DFT results

We ran DFT-PBE on quartz-type BeF2 [P3121] (+1.5% [11-20]/[0001] shear strain) and found that its electron band mass is 0.67 m_e.

When ordered W0.75Mo0.25Se1.5Te0.5 [Pmm2] (uniaxially strained by +2% along [001], zero transverse strain) is calculated with DFT-PBEsol (remark: doubtful: the k-points may have missed a band edge, or a crossing of bands), the electron band mass is 0.63 m_e.

When ordered InTe0.125Se0.125S0.75 [Cm] (under biaxial strain of -0.5% in the (010) plane) is calculated with DFT-r2SCAN, the electron band mass is 0.42 m_e.

We ran WC on Na2SiO3 [Cmc21] and found that its electron band mass is 0.47 m_e.

We ran DFT-PBE on ordered ScAl0.5Ga0.5P2 [P3m1] and found that its electron band mass is 1.94 m_e.

We ran WC on RbCdF3 [Pm-3m] (-2.25% (110) biaxial strain, out-of-plane dimension fixed) and found that its electron band mass is 0.42 m_e.

We ran PBE+U on ZrGeO4 [P-421m] and found that its electron band mass is 0.76 m_e.

When ordered Si0.5Ge0.5 [Cm] is calculated with DFT-PBEsol (remark: doubtful), the electron band mass is 0.24 m_e.

When ordered Hg0.5Mg0.5CO3 [R-3] is calculated with DFT-PBE, the electron band mass is 1.00 m_e.

When Rb2AgSbO4 [P21/m] is calculated with vdW-DF, the electron band mass is 0.45 m_e.

We ran DFT-PBEsol on CaCu2O4 [I41/a] (under biaxial strain of -4.5% in the (001) plane) and found that its electron band mass is 2.29 m_e.

We ran SCAN on La2YLuO6 [P3m1] and found that its electron band mass is 1.04 m_e.